Simulation summary

NbW$_{2}$Se$_{2}$Te$_{4}$ (No. 156) / DFT-LDA / DOS within ~0.2 eV of E$_{F}$: 0.486 states/eV per atom